Simulation summary

compound; space group; system; functional; bulk modulus [GPa]
TiNbAl2; P4/mmm; 2 + 2 superlattice; DFT (PBEsol); 136
AgAuCu₄; C2/m; 2/2 SL; EAM (force field); 115
ZrNbVMn; P4/mmm; 1/1 SL; MACE-MPA-0 (machine-learned potential); 152
V2FeRu; P4/mmm; 1 + 1 superlattice; PET-OMat-S (machine-learned potential); 221
ZrRu2SiGe; P4/mmm; 1 + 1 superlattice; PET-OMAD-S (machine-learned potential); 180
HfZrGe₂Se₈; I4̄; -; PET-OMAD-S (machine-learned potential); 81
AgAuIn₄; P6̄m2; 1/1 SL; hybrid DFT (HSE06); 52
ZrTaSiGe₃; Pmm2; 1/1 SL; PET-MAD-S 1.6 (machine-learned potential); 125